| Formula | Case | Theory | S at carrier concentration 1e+18 cm⁻³ and T = 900 K [μV/K] | S at carrier concentration 1e+19 cm⁻³ and T = 900 K [μV/K] | S at carrier concentration 1e+20 cm⁻³ and T = 900 K [μV/K] | S at carrier concentration 1e+21 cm⁻³ and T = 900 K [μV/K] |
|---|---|---|---|---|---|---|
| delafossite LuAgO2 | electron transport | r²SCAN + SOC | -573 | -376 | -190 | -63 |